Simulation summary

Within HSE06 hybrid DFT, Hf₃Zr₄GeO₁₆ (space group P1, No. 1) is found to have a density ρ of 7.42 g/cm3 and a decomposition energy (negative if stable) of 36 meV per atom. Cu12Be3Si4 (space group I-43d) was studied in a learned potential, on a structure that the potential relaxed and DFT didn't, where its MLIP-relaxed volume (no DFT relaxation) equals 11.29 Å³ per atom, its MLIP formation energy (MLIP-relaxed structure, no DFT relaxation) equals -0.031 eV atom⁻¹ and its ML-potential decomposition energy (negative if stable, structure relaxed by the potential and not by DFT) equals 42 meV per atom. Within HSE06+D3, Ba3Mg2Cd4As6 (space group I4/mmm) is found to have a calculated bandgap energy of 0.69 eV. CdSbAs (space group I212121) was studied in r²SCANh, where its calculated smallest valence-to-conduction band separation at the same k-point equals 1.35 eV, its calculated band gap with SOC equals 0.63 eV, its density ρ equals 6.05 g/cm3 and its decomposition energy (negative if stable) equals 6 meV per atom. Within HSE06 hybrid DFT, InGa₂N₃ (indium gallium nitride) (space group Pna2₁, No. 33) is found to have a calculated smallest valence-to-conduction band separation at the same k-point of 2.17 eV. Sc2PdAu3 (space group P4mm) was studied in r2SCAN meta-GGA, where its total magnetic moment per atom equals 0.00 μB/atom. Within r²SCAN+rVV10, Ag2Pb2Te3 (space group R-3m) is found to have a mean atomic volume of 29.8 Å³ per atom. Cs2Rb2K2O (space group I41/acd) (wavelength: 633, thickness: 10) was studied in r²SCAN, for the best-conducting or the mean polarisation, where its lowest plasmon energy (best-conducting or mean polarization) equals 2.58 eV. the ordered RuTe₁.₅Se₀.₅ (010) surface (space group P2₁, No. 4) was studied in r2SCAN meta-GGA, where its specific surface energy equals 0.89 J/m². Within r²SCAN+rVV10, tetragonal beta-Bi₂O₃ is found to have a formation energy from the elements of -1.33 eV atom⁻¹. Experiment gives Bi2O3 (P21/c) a formation enthalpy of -577 kJ/mol (298 K). CsHgInSe₃ (cesium mercury indium selenide) (space group C2/c, No. 15) was studied in r²SCAN+rVV10, where its mean atomic volume equals 33.1 Å³ per atom. Within r2SCAN meta-GGA, CaAlTaO5 (space group C2/c) is found to have a calculated smallest valence-to-conduction band separation at the same k-point of 4.57 eV.